| Crystal | Symmetry | System | Method | Remark | Result | measured |
|---|---|---|---|---|---|---|
| YHfSb | P4/nmm | - | DFT-PBEsol | - | elastic constant C33 172.8 GPa; elastic constant C44 46.43 GPa; Drude plasma energy (mean over directions) 3.429 eV; Drude plasma energy (in the basal plane) 3.928 eV; Drude plasma energy (along c) 2.101 eV; resistivity times mean free path, ρλ (mean over directions) 15.81 10⁻¹⁶ Ω m² | - |
| orthorhombic V6Mo3ZnSn2 | Immm, no. 71 | - | DFT-r2SCAN | doubtful | density 8.024 g/cm³; mean distance to the nearest neighbour 2.666 Å; lattice constant a 4.437 Å; lattice constant b 6.301 Å; lattice constant c 13.27 Å; mean distance from the Sn site to its 8 nearest neighbours 2.752 Å | - |
| chalcopyrite silver aluminum sulfide | - | +2.4% isotropic strain within the (001) plane | DD-PBE0 | - | calculated band gap 3.2 eV | unstrained AgAlS2 (chalcopyrite, I-42d): band gap 3.13 eV |
| tetragonal PtNi2Al | I-4m2, no. 119 | - | EAM (force field) | - | volume 13 Å³ per atom | - |
| tetragonal Fe4Sn3 | I4/mmm, no. 139 | - | MS-PBEl | - | density of states within about 0.2 eV of the Fermi level 0.565 states/eV per atom; spin polarisation near the Fermi level -36.04 %; largest spin moment on one atom 2.626 μB | - |
| rhombohedral Ga4Al3PAs6 | R3m, no. 160 | - | DFT-HSE06 | - | calculated smallest direct gap 1.783 eV | - |
| Mg3ZnO4 | P4/nmm | - | DD-RSH-CAM | - | calculated smallest direct gap 6.912 eV | - |
| MoFeCoPb | F-43m | on the lattice of CrFeCoPb | DFT-HSE06 | doubtful | lowest optical phonon at the zone centre (negative if imaginary) -239.4 cm⁻¹ | - |
| tetragonal LiLuS2 | I4_1/amd, no. 141 | - | LDA (VWN) | - | mean electron mass 0.34 electron masses | - |
| TiSTe | P3m1 | - | N12 | - | density of states within about 0.2 eV of the Fermi level 0.542 states/eV per atom | - |
| rhombohedral Pb2Sn2SeTe3 | R3m, no. 160 | +1% isotropic strain within the (0001) plane | DFT-HSE06 | - | lattice constant a 4.528 Å; lattice constant c 43.65 Å; density 7.159 g/cm³; mean distance to the nearest neighbour 3.157 Å; strain normal to the (0001) plane -1.515 % | - |
| CuInBi | P63mc | - | vdW-DF3-opt2 | - | calculated band gap 0.0 eV | - |
| tetragonal NiBiIn4 | P4/mmm, no. 123 | - | PBEsol+DMFT | - | largest lasting moment of a d shell in the paramagnet 0.052 μB; largest instantaneous moment of a d shell 0.959 μB; mass enhancement of the quasiparticles 1.092 | - |
| triclinic NiSe6I2 | P-1, no. 2 | - | SCAN | doubtful: it includes the strain energy of another functional's geometry | energy of formation -0.1 eV per atom | - |
| monoclinic NaAgAu2Se2 | C2/m, no. 12 | - | DFT-r2SCAN | - | density 7.090 g/cm³; mean distance to the nearest neighbour 2.544 Å; lattice constant a 9.082 Å; lattice constant b 7.249 Å; lattice constant c 4.889 Å; β of the conventional cell 96.51 ° | - |
| tetragonal WZnAl2 | I-4m2, no. 119 | - | r²SCAN+rVV10 | - | energy of formation -0.1 eV per atom | - |
| Y3Sc2AlN6 | C2/m | - | MACE-MPA-0 (machine-learned potential) | without LO-TO splitting | top optical phonon 596 cm⁻¹ | - |
| tetragonal SrAu2As2 | I4/mmm, no. 139 | with the lattice vectors of SrPd2As2 | DFT-r2SCAN | - | mean distance to the nearest neighbour 2.660 Å; mean distance from the Au site to its 4 nearest neighbours 2.598 Å | - |
| hexagonal Ca2SrBr6 | P-62m, no. 189 | - | DFT-HSE06 | - | calculated smallest direct gap 5.032 eV | - |
| monoclinic SrZnP | C2/m, no. 12 | - | DFT (LDA) | - | volume 22 Å³ per atom | - |
| ZrSnPtSe6 | Cm | - | evGW@r²SCAN | - | calculated smallest direct gap 1.730 eV | - |
| hexagonal RbCuTe | P-6m2, no. 187 | - | RPA@r²SCAN | - | energy of formation -0.7 eV per atom | - |
| tetragonal Li3BN2 (lithium boron nitride) | P4_2/mnm, no. 136 | P = 10 GPa | DFT-HSE06 | - | calculated band gap 4.9 eV | - |
| tetragonal Cd2AsBr | I-42d, no. 122 | - | DFT-PBEsol | - | energy of formation -0.4 eV per atom | - |
| tetragonal MgTe (magnesium telluride) | P4_2/mnm, no. 136 | P = 1 GPa | DFT-r2SCAN | - | change in volume -2.885 % | - |
| Na2MoF5 | P4/mmm | - | DFT-HSE06 | not the ground state | net moment 0.4 μB per atom | - |
| tetragonal Ba2VO4 | I4/mmm, no. 139 | +2% isotropic strain within the (100) plane | DFT-HSE06 | - | net moment 0.1 μB per atom | - |
| tetragonal AlB2N3 | I-4m2, no. 119 | +2.25% isotropic strain within the (110) plane | DFT-HSE06 | - | calculated band gap 4.2 eV | - |
| tetragonal Hf2PtH2 | I4/mmm, no. 139 | - | DFT (LDA) | - | volume 12 Å³ per atom | - |
| trigonal Cs3Cl2I | P-3m1, no. 164 | - | DFT-PBEsol | - | calculated smallest direct gap 3.900 eV | - |
| rhombohedral In2Al2P3As | R3m, no. 160 | under uniaxial strain of +2% in the [0001] direction | DFT-PBEsol | - | lowest optical phonon at the zone centre (negative if imaginary) 41.78 cm⁻¹ | - |
| rhombohedral CaAl2P2 | R-3m, no. 166 | with the lattice vectors of CaAl2As2 | N12-SX | - | calculated smallest direct gap 1.964 eV | - |